Computed values

We ran vdW-DF-C09 on PbAg2SnS4 (Imma, orthorhombic) and found that its density of states within about 0.4 eV of the Fermi energy is 0.287 states/eV per atom.